DFT results

We ran HSE06 on rhombohedral LiAgTa2Se6 (R3) and found that its calculated min. direct gap is 1.402 eV.
When monoclinic RbK2TlBr4 (P2/m) (under biaxial strain of +3.6% in the (001) plane, other dimensions fixed) is calculated with TASK, the calculated min. direct gap is 5.952 eV.
We ran r2SCAN+D3(BJ) on 4H-SnS2 (P63mc) (+1.8% shear strain between [0001] and [1-100]) and found that its calculated min. direct gap is 1.881 eV. As measured, unstrained SnS2 (CdI2 type (C6), P-3m1) has a smallest direct gap of 2.88 eV (direct transition, optical absorption).
When tetragonal Cs2LiAuF6 (I4/mmm) (shear strain of +4.5% between the [110] and [001] directions) is calculated with r2SCAN (remark: doubtful: two programs disagree under PBEsol), the calculated min. direct gap is 2.355 eV.